DFT results

Task: estimate the scalar-relativistic CCSD(T) result for an isolated neutral Kr–Sr atom pair (pair energy minus the sum of the isolated-atom energies, lowest state found) (remark: not checked against measurements).
Answer: interatomic potential at 1.5 Å 36.81 eV, interatomic potential at 1.6 Å 26.70 eV, interatomic potential at 1.8 Å 14.11 eV, interatomic potential at 2 Å 7.430 eV, interatomic potential at 2.2 Å 3.910 eV and interatomic potential at 2.4 Å 2.087 eV

Task: estimate the transition-state theory on HSE06-D3(BJ)//r2SCAN+rVV10 with a CCSD(T) cluster correction result for the reaction H2O(g) → OH* + H* (dissociative adsorption) at the two atoms of one dimer (bare Si and bare Si) on Si(001)-(2×1) with all other surface sites capped by H (surface supercell of 2.36 nm²) (remark: r2SCAN+rVV10 missed its lab check on barriers).
Answer: log10 of the reaction rate per free site in s⁻¹ from the gas at 1 Torr and 400 °C 4.8, log10 of the reaction rate per free site in s⁻¹ from the gas at 1 Torr and 600 °C 4.2, log10 of the reaction rate per free site in s⁻¹ from the gas at 1 Torr and 800 °C 3.9, log10 of the reaction rate per free site in s⁻¹ from the gas at 1 Torr and 1000 °C 3.8, log10 k (s⁻¹) for barrier crossing from the adsorbed state, 400 °C 10.8 and log10 k (s⁻¹) for barrier crossing from the adsorbed state, 600 °C 11.2